Simulation summary

At the PBEsol on HSE06 geometries level, S replacing N neighboring a vacancy on the Ga sublattice (SN–VGa) in Ga1 N1 (charge 0, spin 1, about C1 symmetry, nucleus: Ga with 4 N at 1.93 to 1.95 Å, 1.93 Å from the atom with the most spin) shows a ⁶⁹Ga quadrupolar coupling constant CQ of 8.82 MHz and a spin-up minus spin-down electron count in the atom's Voronoi cell of -0.001 electrons.

According to HSE06, Zn replacing Ga neighboring a Li interstitial defect (Zn_Ga–Liᵢ) in β-Ga₂O₃ [C2/m] (charge +2, spin 1, on the Ga site with 4 O at a mean 1.84 Å, about Cs symmetry, nucleus: Ga with 4 O at 1.82 to 1.86 Å, 3.25 Å from the atom with the most spin, mean of 2 alike) has a ⁶⁹Ga quadrupolar coupling constant CQ of 18.3 MHz, an asymmetry parameter η of 0.88, a spin-up minus spin-down electron count in the atom's Voronoi cell of -0.002 electrons, a l = 0 projected spin population in the atom's PAW sphere of -0.001 electrons, a Np↑ − Np↓ in the atom's PAW sphere of -0.002 electrons and a d-projected spin magnetization within the atom's PAW sphere of 0.001 electrons.